Simulation summary

Compound & System & Method & Remark & Ea from the adsorbed reactant [eV] \\
\hline
the reaction Rh(hfac)(CO)2* → Rh(hfac)(CO)* + CO* on Rh(111) precovered with 11.4 Al per nm² & 1.57 nm² cell, hfac: hexafluoroacetylacetonate & rev-vdW-DF2 & this method missed its lab check on clean surfaces' barriers; the surface itself rearranges; it may split as it lands; the layer has a lower arrangement that the search missed; the search may have missed a lower arrangement of the layer & 0.57 \\
CHCHCHCHCHCH* dissociation to 2 CHCHCH* on Ir(100) & - & RPBE//rev-vdW-DF2 & - & 1.31 \\
the reaction CH3CH2I* → CH3CHI* + H* on Ru(0001) precovered with 9.8 CO per nm² & 1.02 nm² cell & RPBE//rev-vdW-DF2 & further bonds break past the saddle; the reactant is unbound in this method, so this means little & 1.74 \\
reaction MoCp2Cl* → MoCp2* + Cl* on Mo(110) & - & r2SCAN+rVV10//rev-vdW-DF2 & the same calculation in rev-vdW-DF2 missed its lab check; an adsorbate's ring lies on the surface, and has nearly left its metal & 0.18 \\